{"formula": "RbAg3Se2", "sg": "P-3m1", "case": "As substituting for Se, 1 in 12", "xc": "SOGGA", "remark": "doubtful: it includes the strain energy of another functional's geometry", "ΔE_sub [eV]": 1.97}
{"formula": "K2Ag2GeS4", "sg": "Fddd", "case": "(001) surface plane, slab thickness = 10.4 Å", "xc": "HSE12s", "calculated direct band gap [eV]": 3.328}
{"formula": "ScZrPSe", "sg": "R3m", "case": "(11-20) surface plane, slab thickness = 9.2 Å", "xc": "PBEsol", "average DOS within approximately ±0.2 eV of the Fermi level [states/eV per atom]": 0.597}
{"formula": "Ti4MoNi", "sg": "P4/mmm", "xc": "EAM (force field)", "B_0 [GPa]": 132}